Computed values

A surface Pt atom (bonded to 9 Pt, and to C of the adsorbate; 0.2 Å above the adsorbate-free surface's top heavy atom; one of 3 alike) beside intact adsorbed Mo(CO)6 on pristine Pt(111) (adsorbed at a surface density of 0.94 × 10¹⁴ per cm²) was studied in RPBE ΔSCF on r²SCAN+rVV10 geometries (remark: its lab check passed, but had no case like this; at best metastable, as a reacted form is lower), where its Pt 4f7/2 core-level binding energy (CLBE, Fermi-level reference, aligned to one measured peak) equals 71.75 eV and its Pt 4f7/2 chemical shift referenced to the substrate's own Pt 4f7/2 line equals 0.68 eV.